Calculations on FeSc2Zn (P4/mmm, tetragonal) with r2SCAN meta-GGA yield a computed band gap of 0.00 eV. With r2SCAN meta-GGA, we obtain for Au2BiGa (C2/m, monoclinic) an optical dielectric constant (real part, 633 nm) of -23 and an imaginary permittivity ε″ at 633 nm of 20.